LDA on r²SCAN+rVV10 geometries run on wurtzite-phase ZnO (0001) layer between two grounded Co (0001) contacts, t = 8 cation planes, hcp Co with in-plane lattice set to the film's, abrupt interfaces, single polarization domain (remark: not checked against measurements; an electrode reconstructed; carriers spilled into the film in r2SCAN+rVV10, so barriers and fields reflect a pinned band edge, not the interface) finished: out-of-plane electric field in the film (negative if it opposes the polarization) = 3.9 MV/cm
DD-r²SCAN run on cubic yttrium oxide (Ia-3, #206), vanadium-on-yttrium substitution, Y sublattice position coordinated by 6 O atoms, mean separation 2.28 Å, total spin magnetization 0 μB (charge state +2), 1 μB (charge state +1) (remark: such values missed their lab check) finished: emission width at 0 K (electron capture at charge +2) = 0.60 eV
r²SCAN on HSE06 geometries run on monoclinic zirconia, (La_Zr–Ga_Zr) defect complex, charge -1, spin 1/2, about C1 symmetry, nucleus: La with 7 O at 2.24 to 2.52 Å, part of the defect, 4.44 Å from the atom with the most spin (remark: this charge is never the stable one; the isotropic part lacks core polarization) finished: isotropic ¹³⁹La hyperfine coupling a = 99.7 MHz, axial ¹³⁹La hyperfine coupling b (A∥ = a + 2b) = 22.7 MHz
optB88-vdW//rev-vdW-DF2 run on reaction MoO2I2(g) + 4 CH3OH(g) → Mo(s) + 4 HCHO(g) + 2 H2(g) + I2(g) + 2 H2O(g) (remark: this method missed its lab check, putting depositions too far uphill) finished: electronic reaction energy = 5.32 eV, reaction free energy with each gas at 1 bar (200 °C) = 2.17 eV, reaction free energy with each gas at 1 bar (300 °C) = 1.67 eV, reaction free energy with each gas at 1 bar (400 °C) = 1.16 eV